Calculated properties

Crystal	Symmetry	Case	Theory	Remark	Result
tetragonal MoO2(001) slab	-	6.4 Å thick film	PBEsol	doubtful: it includes the strain energy of another functional's geometry	surface energy 0.9 J/m²
orthorhombic Y2Sc2In3N7	Imm2	-	LDA	doubtful: it includes the strain energy of another functional's geometry	formation energy -1.4 eV per atom